| Crystal | Space group | Case | Theory | Remark | Result |
|---|---|---|---|---|---|
| monoclinic Pt2Pd8Sn(001) slab | C2/m | 11.9 Å thick layer | r2SCAN-L | doubtful: it includes the strain energy of another functional's geometry | surface energy 1.8 J/m2 |
| monoclinic SnGeSe2 | P21/m | free-standing 2D crystal, 2-layer stack | r2SCAN+rVV10 | - | theoretical smallest direct gap 1.472 eV |